Ca3In (Fm-3m): theory against experiment

### Lattice constant a
| source | value | notes |
|---|---|---|
| PBEsol | 7.929 Å | calculated |
| PBE | 8.058 Å | calculated |
| r2SCAN | 8.05 Å | calculated |
| experiment | 7.86 Å | Fe3Al type (D0_3) |